A neutral rubidium monovacancy in monoclinic RbAlS<sub>2</sub> (space group C2) (32-atom cell, from the pure elements) was studied in PET-OMat-S+D3(BJ) (machine-learned potential), where its E<sub>form</sub> equals 3.09 eV.

A neutral zinc antisite on the phosphorus site in orthorhombic SrCaZnPAs (space group Cmc2<sub>1</sub>) (30-atom cell, from the pure elements) was studied in r²SCAN, where its E<sub>form</sub> equals 3.63 eV.

Within PBEsol, a neutral barium monovacancy (3-fold site) in monoclinic Ba<sub>2</sub>ZnAsSb (space group P2<sub>1</sub>/m) (30-atom cell, from the pure elements) (remark: doubtful: it relaxed to a cell whose proportions differ from the given one's by over 8%) is found to have an E<sub>form</sub> of 4.47 eV.

Within SG4, a neutral P-on-As antisite in In3P2As (space group P63mc) (36-atom cell, from the pure elements) is found to have an E<sub>form</sub> of -0.07 eV.

Within SG4, a neutral Sb vacancy (site 7 of 8) in Ga5Al3Sb8 (space group Cm) (48-atom cell, from the pure elements) (remark: doubtful: it includes the strain energy of another functional's geometry) is found to have an E<sub>form</sub> of 2.72 eV.

Within BEEF-vdW, a neutral zinc antisite on the cadmium site (next to 3 S and 1 Se) in orthorhombic Cd<sub>5</sub>ZnS<sub>4</sub>Se<sub>2</sub> (space group Pmm2) (24-atom cell, from the pure elements) (remark: doubtful: it includes the strain energy of another functional's geometry) is found to have an E<sub>form</sub> of -0.45 eV.

Neutral neon at an interstitial site in hcp barium (36-atom cell, from the pure elements) was studied in r²SCAN, where its E<sub>form</sub> equals 0.78 eV.

Within PET-OMat-S (machine-learned potential), a neutral yttrium monovacancy (next to 3 Au and 4 Zn) in orthorhombic Y<sub>4</sub>Au<sub>3</sub>Zn (space group Pmm2) (32-atom cell, from the pure elements) is found to have an E<sub>form</sub> of 2.46 eV.

A neutral Si-on-Ga antisite in BaCaGa2Si2 (space group P63/mmc) (36-atom cell, from the pure elements) was studied in r²SCAN, where its E<sub>form</sub> equals 0.43 eV.

Within r2SCAN+SOC, a neutral N vacancy (site 3 of 4) in TaNb4CN4 (space group I4mm) (50-atom cell, from the pure elements) (remark: doubtful: it includes the strain energy of another functional's geometry) is found to have an E<sub>form</sub> of 1.50 eV.

A neutral O interstitial in Pt3Pd3Zn (space group P63/m) (28-atom cell, from the pure elements) was studied in PBEsol, where its E<sub>form</sub> equals 1.01 eV.

Within optB88-vdW, a neutral iridium monovacancy in rhombohedral Hf<sub>2</sub>IrAl<sub>3</sub> (space group R-3m) (24-atom cell, from the pure elements) (remark: doubtful: it includes the strain energy of another functional's geometry) is found to have an E<sub>form</sub> of 3.25 eV.

A neutral gallium monovacancy (site 1 of 3) in tetragonal Y<sub>2</sub>IrNi<sub>3</sub>Ga<sub>4</sub> (space group P-4m2) (30-atom cell, from the pure elements) was studied in r²SCAN (remark: doubtful: it includes the strain energy of another functional's geometry), where its E<sub>form</sub> equals 1.64 eV.

Within PBEsol, a neutral yttrium monovacancy in rhombohedral Ca<sub>5</sub>Y<sub>3</sub>S<sub>8</sub> (space group R-3m) (32-atom cell, from the pure elements) (remark: doubtful) is found to have an E<sub>form</sub> of 2.50 eV.

A neutral Ti-on-Mo antisite (site 2 of 4) in a sheet of TiMo4S8Se2 (30-atom cell, from the pure elements) was studied in PBEsol, where its E<sub>form</sub> equals -0.49 eV.

A neutral gallium monovacancy (site 5 of 7) in monoclinic Ga<sub>7</sub>P<sub>2</sub>As<sub>5</sub> (space group Cm) (28-atom cell, from the pure elements) was studied in HSE06 (remark: doubtful: it includes the strain energy of another functional's geometry), where its E<sub>form</sub> equals 4.29 eV.